First-principles data

CoPt2Ni (Cmmm) was studied in GGA-PBE, where its formation enthalpy equals -0.09 eV/atom.
GaAlS3 (Cc) was studied in r2SCAN meta-GGA, where its mean atomic volume equals 21.9 Å3/atom.
Within GGA-PBEsol, Cu3VSeS3 (R3m) is found to have a calculated energy band gap of 0.96 eV.
Within SevenNet-l3i5 (machine-learned potential), LiSrGaP2 (I-4m2) (+2% uniaxial strain along [110]) is found to have a frequency of the lowest Γ-point optical mode (negative values denote imaginary frequencies) of 30.72 cm^-1.
Within r2SCAN meta-GGA, CdIn2GeO6 (P-6m2) (on the lattice of CuIn2GeO6) is found to have an average DOS within approximately ±0.2 eV of the Fermi level of 0.064 states/eV per atom.
Within GGA-PBEsol, CuAu-ordered GaP0.5As0.5 is found to have a calculated minimum direct energy gap of 1.046 eV. In the lab, GaP0.5As0.5 (alloy, F-43m) shows a smallest direct gap of 2.04 eV (polycrystal, 1e+17 carriers per cm³, 300 K, electroreflectance).
In2Ga2AsBi3 (Imm2) (pressurized to 0.5 GPa) was studied in r2SCAN meta-GGA, where its average DOS within approximately ±0.2 eV of the Fermi level equals 0.479 states/eV per atom.
In2AlNSb2 (Cm) was studied in GGA-PBEsol, where its average DOS within approximately ±0.2 eV of the Fermi level equals 0.131 states/eV per atom.
A sheet of NbMoS4 (+1.5% uniaxial strain in its plane, at right angles to a shortest lattice vector) was studied in GGA-PBE, where its average DOS within approximately ±0.2 eV of the Fermi level equals 0.473 states/eV per atom.
Within MACE-MPA-0 (machine-learned potential), AlB2N3 (Cm) is found to have a mean atomic volume of 9.7 Å3/atom.
In2AlN2As (Pm) (+1.6% biaxial strain in the (010) plane) was studied in GGA-PBEsol, where its mean atomic volume equals 17.2 Å3/atom.
K2S3 (Cmc21) ((001)-plane biaxial strain: +3%) was studied in GGA-PBEsol, where its E(ε) − E(0) equals 5.639 meV atom⁻¹ and its mean in-plane stress σ_∥ (positive = tensile) equals 1.094 GPa.